Compound; Symmetry; System; Theory; Result; experiment
PaN; P63mc; -; MACE-MPA-0 (machine-learned potential); volume 18.9 Å³ per atom; -
BiFeO3; R3m; -; vdW-DF-C09; "density of states within about 0.2 eV of the Fermi level 0.549 states/eV per atom; spin polarisation near the Fermi level -58.97 %; largest spin moment on one atom 2.835 μB"; BiFeO3 (R3c): ordered moment = 3.75 μB (for Fe)
RbLaCuO₃; Imm2; at 4 GPa; MACE-MPA-0 (machine-learned potential); volume 15.3 Å³ per atom; -
Ge₂SbGaTe₅; P3m1; +2.4% biaxial strain in the (0001) plane; rev-vdW-DF2; volume 28.9 Å³ per atom; -
Ga2AlAs2Sb; P3m1; -; PBE; volume 25.8 Å³ per atom; -
RuCo₂PdSi₈; Pmmm; -; LDA; density of states within about 0.4 eV of the Fermi level 0.322 states/eV per atom; -
LaPt₃B; P6/mmm; +1.6% biaxial strain in the (0001) plane; MACE-MPA-0 (machine-learned potential); "energy relative to the unstrained cell 7.138 meV/atom; mean in-plane stress, positive in tension 3.951 GPa"; -
HfO2; Pca21; +1% biaxial strain in the (001) plane; PBEsol; static permittivity 22.4; HfO2 (orthorhombic ferroelectric, Pca21): static permittivity = 30 (approximate value, polycrystalline film)